Simulation summary

Crystal & Case & Theory & Remark & Result \\
\hline
the reaction CF2* → CF* + F* on Ir(100) & - & harmonic transition-state theory on RPBE//rev-vdW-DF2 & - & log10 of the forward rate constant in s⁻¹ (200 °C) 7.4; log10 of the forward rate constant in s⁻¹ (300 °C) 8.4; log10 of the forward rate constant in s⁻¹ (400 °C) 9.1; log10 of the backward rate constant in s⁻¹ (300 °C, per site at unit coverages) 3.2 \\
reaction Al(EtCp)Cl* → Al(EtCp)* + Cl* on Al-terminated NiAl(100) & - & harmonic transition-state theory on rev-vdW-DF2 & this method missed its lab check on barriers; an adsorbate's ring lies on the surface, and has nearly left its metal & log10 of the forward rate constant in s⁻¹ (200 °C) 8.7; log10 of the forward rate constant in s⁻¹ (300 °C) 9.4; log10 of the forward rate constant in s⁻¹ (400 °C) 10.0; log10 of the backward rate constant in s⁻¹ (300 °C, per site at unit coverages) 8.3 \\
reaction Ru(Me-amd)2(CO)2* → Ru(Me-amd)2(CO)* + CO* on Ru(10-15) precovered with 5.9 CO per nm² & 1.69 nm² cell, Me-amd: N,N'-dimethylacetamidinate & harmonic transition-state theory on r2SCAN+rVV10//rev-vdW-DF2 & the same calculation in rev-vdW-DF2 missed its lab check on clean surfaces' barriers; the saddle has no imaginary mode on a rigid slab; may be too fast, as any rise to the separated fragments isn't counted & log10 of the forward rate constant in s⁻¹ (200 °C) 5.5; log10 of the forward rate constant in s⁻¹ (300 °C) 6.8; log10 of the forward rate constant in s⁻¹ (400 °C) 7.6 \\
reaction Ni(CH₂CHCH₂)₂* → Ni(CH₂CHCH₂)(CH₂CCH₂)* + H* on Ni-terminated δ-Ni₂Si(100) (axes b < a < c) precovered with 2.9 N(CH₃)₂ per nm² & periodic surface cell of 1.05 square nanometres & harmonic transition-state theory on RPBE//rev-vdW-DF2 & the layer rearranges into a higher form than its reference, and a lower one may exist; an adsorbed state may be short-lived; may be too fast, as any rise to the separated fragments isn't counted; the reactant is unbound in this method, so this means little & log10 of the forward rate constant in s⁻¹ (200 °C) 4.4; log10 of the forward rate constant in s⁻¹ (300 °C) 6.0; log10 of the forward rate constant in s⁻¹ (400 °C) 7.1 \\